Formula & Symmetry & Case & Method & Remark & Result \\
\hline
YZnAl$_4$ & F$\bar{4}$3m & at the lattice parameters of YMgAl$_4$ & HSE06 & - & electronic density of states near the Fermi level (within about 0.2 eV) 0.637 states/eV per atom \\
Mg$_3$Pd$_4$Ga$_2$ & P$\bar{3}$m1 & (0001) in-plane biaxial strain of -2.4% & r²SCAN & - & a-axis lattice constant 4.271 angstrom; unit-cell parameter c 8.528 angstrom; calculated density 7.864 g/cm3; average nearest-neighbor distance 2.616 angstrom; shortest Mg nearest-neighbour distance 2.614 angstrom; maximum distance from Mg to its first-shell neighbors 3.260 angstrom \\
AgCu$_2$O$_4$ & Imma & (010) in-plane biaxial strain of -1.5% & PET-OMat-S (machine-learned potential) & - & atomic volume 12.9 Å^3/atom \\
Mn$_2$Ru$_5$Co & P3m1 & - & PBEsol & - & enthalpy of formation 0.05 eV atom⁻¹ \\
ordered Zn$_{0.5}$Hg$_{0.5}$S$_{0.5}$Se$_{0.5}$ & P3m1 & - & evGW@r2SCAN & - & calculated bandgap energy 1.35 eV \\
LiNbTe2 & P63/mmc & - & optB88-vdW & - & enthalpy of formation -0.68 eV atom⁻¹ \\
Co$_3$PtCu$_3$ & R3m & - & PBEsol & - & enthalpy of formation 0.14 eV atom⁻¹ \\
Zn$_3$CuSe$_4$ & P$\bar{4}$3m & - & HSE06 & doubtful: it includes the strain energy of another functional's geometry & enthalpy of formation -0.62 eV atom⁻¹ \\